Within Meep, on r2SCAN+D4 with the gap of HSE06, Li4Ag2PoTe2 (P-3m1) is found to have a 248 nm extinction ratio as a wire-grid polarizer of 55.5 dB and a TM transmittance of the wire-grid polarizer at 248 nm of 40 %.